Computed values

PBE0-D3(BJ)/SMD//B3LYP-D4 run on germanium–germanium bond cleavage of Ge(GeH3)2(OH)–GeH3 by acid hydrolysis with H3O⁺ in water, modelling germanium, with 3 extra water molecules treated explicitly, 1 mol L⁻¹ etchant, direct pathway involving no adduct (remark: this method missed its lab check; the change with temperature is unreliable; probably too high, as the hydronium must stay beside the bond; ωB97M-V's barriers for Ge and SiGe are far above those from measured etch rates) finished: log10 of the per-bond transition state theory rate in s⁻¹ at 80 °C in 1 M etchant = -13.1, log10 of the per-bond transition state theory rate in s⁻¹ at 160 °C in 1 M etchant = -10.2
r²SCAN on HSE06 geometries run on rutile SnO2, Mo replacing Sn (Mo_{Sn}), charge +1, spin 1/2, about D2h symmetry, nucleus: O with 3 Sn at 2.05 to 2.08 Å, 3.8 Å from the atom with the most spin, mean of 4 alike (remark: in a test radical the isotropic part was over 25% off the all-electron value) finished: isotropic ¹⁷O HFCC = -8.54 MHz, A_dip(¹⁷O) (A∥ = A_iso + 2A_dip) = -1.22 MHz
r²SCAN+rVV10 run on α-cristobalite SiO2(101) surface with 4.9 single silanol groups per nm², C atom (in C12H14O3Y; bonded to 3 H and C; one of 2 alike) of the adsorbed product of the step O-Y(MeCp)2* + O3 → O-Y(MeCp)(MeCpO3)* (earlier: Y(MeCp)3 binds at O-H and loses MeCp as MeCpH), surface coverage 0.61 nm⁻² (remark: the product may have lower forms) finished: internuclear distance of the carbon-hydrogen bond = 1.09 angstrom, bond length d(C-C) = 1.50 angstrom, height along the surface normal, measured from the adsorbate-free slab's topmost heavy atom = 2.2 angstrom
PW6B95-D3(BJ)//ωB97X-D3(BJ) run on the reactant complex of the gas-phase oxidative addition Mo(C6H6)(CO)2 + Si2H6 → Mo(C6H6)(SiH3)2(CO)2, singlet (remark: not checked against measurements) finished: ΔH(298 K) relative to separated reactants = -131.9 kJ mol⁻¹
r²SCAN on HSE06 geometries run on zinc-blende GaAs, N–H defect pair (N_{As}–H_{i}), charge 0, spin 1/2, about C3v symmetry, nucleus: As with 4 Ga at 2.45 to 2.48 Å, 8.4 Å from the atom with the most spin, mean of 6 alike finished: eQV_zz/h at the ⁷⁵As nucleus = 11.2 MHz, net unpaired spin inside the atomic Voronoi polyhedron = 0.001 electrons
rev-vdW-DF2//r²SCAN+rVV10 run on clean Al(111), reaction RuO4 → RuO3* + O* (dissociative adsorption), 1.10 nm² surface cell (remark: r2SCAN+rVV10 missed its lab check on barriers; a higher saddle may lie on the way; a lower path may exist; other bonds change too; the saddle covers only a later part of the step; the saddle covers only part of the step) finished: backward reaction barrier = 1.56 eV
DFT (r2SCAN) run on amorphous ternary oxide containing indium and zinc in a mole ratio of 2 to 1, O atom (bonded to 3 In; 2.58 Å from the defect) at an O vacancy with one H 3.1 Å away (charge -1; as H on metal; the missing O was bonded to 3 In; the metals nearest to the vacant site are In at 1.5 Å, In at 2.1 Å, In at 2.4 Å, Zn at 2.4 Å and In at 3.6 Å) (remark: not checked against measurements; a learned potential made the glass; it may ionize in a larger cell; metals trap two of the electrons, and in HSE06 such forms are almost never as stable as charge +1; includes a lasting rearrangement of the glass; without the cell's charged background, about 0.2 eV higher per unit of positive charge; with the core hole its sign may differ) finished: initial-state contribution to the O 1s binding energy shift from the average over O atoms in the defect-free film = 0.03 eV, initial-state oxygen 1s core-electron binding energy minus that of the same atom without the defect = 0.36 eV
r²SCAN on r²SCAN+rVV10 geometries run on clean Mo(110), surface Mo atom (bonded to 10 Mo, and to W of the adsorbate; level with the adsorbate-free surface's top heavy atom) beside intact adsorbed W(NtBu)2(NMe2)2, surface coverage 0.65 nm⁻² (remark: partly dissociated, with a bond stretched by over 18%; at best metastable, as a reacted form is lower) finished: Mo Bader charge (ground state) = 0.01 e, net Bader charge of the core-ionized molybdenum atom, core-hole charge included = -0.47 e
DD-PBE0 on HSE06 geometries run on ferroelectric orthorhombic HfO2, C–Y defect pair (C_{O}–Y_{Hf}), charge 0, spin 1/2, on the O site with 4 Hf at a mean 2.18 Å, about C1 symmetry, nucleus: O with 1 C at 1.44 Å and 4 Hf at 2.16 to 2.74 Å, 1.44 Å from the atom with the most spin (remark: the electron may be partly the host's own) finished: isotropic ¹⁷O HFCC = -10.5 MHz, A_dip(¹⁷O) (A∥ = A_iso + 2A_dip) = -18.0 MHz, quadrupolar coupling constant χ of oxygen-17 = -7.75 MHz, net unpaired spin inside the atomic Voronoi polyhedron = 0.102 electrons
HSE06+D3(BJ)//r²SCAN+rVV10 run on a single Au adatom on monolayer MoS2 under 1.5% of biaxial tension (remark: the same calculation in r2SCAN+rVV10 missed its lab check on metal adatoms) finished: adatom adsorption energy, E_ads = E(slab+atom) − E(slab) − E(atom) = -0.948 eV
HSE06 (partly with r²SCAN force constants) + T-matrix and Boltzmann transport run on monoclinic Ga2O3, Fe interstitial (Fe_{i}), defect charge +3, spin moment 5 μ_B, concentration 1·10²⁰ cm⁻³, neglecting scattering by free electrons and holes (remark: the same calculation in r2SCAN missed its lab check on dopants that give free carriers; the defect's scattering is probably a little low; leaves out scattering by the defect's spin or reorientation; rough, as a distortion around the defect is nearly unstable) finished: average phonon-defect relaxation rate 1/τ at 1.5 THz, force-constant change only = 44 ns⁻¹, average phonon-defect relaxation rate 1/τ at 2 THz, force-constant change only = 190 ns⁻¹, average phonon-defect relaxation rate 1/τ at 3 THz, force-constant change only = 220 ns⁻¹, average phonon-defect relaxation rate 1/τ at 4 THz, force-constant change only = 170 ns⁻¹, average phonon-defect relaxation rate 1/τ at 6 THz, force-constant change only = 190 ns⁻¹
DFT (LDA) run on Sc+V co-substituted HfO2 with the tetragonal P42/nmc structure (cation-site fractions: 9.38% Sc, 9.38% V), fully relaxed, single Hf26Sc3V3O64 SQS (remark: not checked against measurements; the tetragonal cell is distorted, and is tetragonal only on average) finished: calculated energy band gap (counting any defect levels) = 2.11 eV
PBEsol on HSE06 geometries run on wurtzite AlN, W replacing Al (W_{Al}), charge +2, spin 1/2, about Cs symmetry, nucleus: Al with 4 N at 1.86 to 1.95 Å, 3.21 Å from the atom with the most spin, mean of 2 alike (remark: the isotropic part lacks core polarization) finished: isotropic ²⁷Al HFCC = 10.9 MHz, ²⁷Al anisotropic hyperfine constant b (A∥ = a + 2b) = 1.18 MHz
r²SCAN + one-dimensional multiphonon theory with HSE06 coupling run on hexagonal La2O3, Co replacing La (Co_{La}), μ_tot(q = -1) = 3 μB, μ_tot(q = -2) = 2 μB, q = -1 in a metastable atomic configuration (remark: it has rearranged away from the named sites; a real capture probably passes through an excited state; the host also self-traps holes; other routes probably dominate; such values missed their lab check badly, and real capture can be far faster) finished: direct NMP hole capture cross section, 300 K, charge state -2 = 6.4e-20 cm²
transition-state theory on rev-vdW-DF2//r²SCAN+rVV10 run on (10-10) surface of β-Si3N4 terminated by NH2 (4.5 nm⁻²) and NH (4.5 nm⁻²), etch step (*N)SiF3 + HF(g) + NH3(g) → *NH + NH3(g) + SiF4(g) (HF breaking the last Si-N back bond, with NH3 as the proton's relay; once the site has reacted with 2 HF; the site also has a dative bond to *NH2), 1.32 nm² surface cell (remark: r2SCAN+rVV10 missed its lab check on barriers; the products lie above the transition state) finished: log10 of the rate constant in s⁻¹ for reaction from the adsorbed state at 25 °C = -4.0, log10 of the rate constant in s⁻¹ for reaction from the adsorbed state at 250 °C = 2.8, log10 of the rate constant in s⁻¹ for reaction from the adsorbed state at 600 °C = 6.4
LAK on r²SCAN geometries run on amorphous ternary oxide containing gallium and zinc in a mole ratio of 5 to 1, H atom (of a hydroxyl; nearest O at 0.966 and 1.94 Å; its O has Ga at 1.96 Å (which has 4 O), Ga at 2.04 Å (5 O)) at interstitial H (charge -1; as a hydroxyl; nearest metals Ga at 2.5 Å, Zn at 2.5 Å, Ga at 2.6 Å, Ga at 2.7 Å and Ga at 2.9 Å) (remark: such values missed their lab check, which had only other elements; a learned potential made the glass; metals trap two of the electrons) finished: quadrupolar coupling C_Q(²H) = 0.284 MHz, EFG asymmetry parameter η = 0.07